orthorhombic Mg3MoP4 in Pmn2_1, -1% uniaxial strain along [100] / PBEsol+DMFT / largest lasting moment of a d shell in the paramagnet 0.000 μB / largest instantaneous moment of a d shell 1.747 μB
monoclinic HfPt2Ge3 in Pm / hybrid DFT (HSE06) / calculated band gap 0.00 eV